First-principles data

Crystal, Case, Functional, Remark, Result
fluorinated monoclinic HfO2(-111) with a surface F density of 18.3 × 10¹⁴ cm⁻², "Si atom (bonded to 3 H and N; Si-N 1.75 Å; one of 2 alike) of intact adsorbed trisilylamine, areal coverage of 0.76 per square nanometer", r²SCAN ΔSCF on r²SCAN+rVV10 geometries, "not checked against measurements; the surface is metastable, as it has a lower form; a bond of the surface opens", Si 2p3/2 core-level shift with respect to gaseous SiH3(NSi2H6) (its Si bound to 3 H and N) -0.43 eV; Si 2p3/2 initial-state shift with respect to Si bound to 3 H and N in the gas-phase SiH3(NSi2H6) molecule 0.42 eV; screening contribution to the Si 2p3/2 CLS relative to gas-phase SiH3(NSi2H6) (Si bonded to 3 H and N) -0.85 eV
Cl-covered Si(100)-p(2×1) with all dimers doubly occupied (one Cl per dimer Si), "Si atom (in F2Si; bonded to 2 F, and to Cl and Si of the surface) of reacted SiF2 (turned into ClF2Si (with Cl from the slab, on Si)), areal coverage of 0.85 per square nanometer", r²SCAN ΔSCF on r²SCAN+rVV10 geometries, not checked against measurements; other products may be lower, ΔEB(Si 2p3/2) relative to Si bound to 2 F in SiF2(g) -2.13 eV; ΔBE_initial(Si 2p3/2) vs. Si bonded to 2 F in SiF2(g) 1.03 eV; screening contribution to the Si 2p3/2 binding energy shift with respect to Si bound to 2 F atoms in gaseous SiF2 -3.16 eV